At the DFT (PBEsol) level, NbTaNa2O6 (space group R-3) (remark: doubtful) shows an effective mass of electrons of 0.47 m0.